Computed values

crystal	symmetry	functional	remark	ΔH_f [eV per atom]
Al1 B3 N4	Imm2, #44	LDA	doubtful: it includes the strain energy of another functional's geometry	-1.14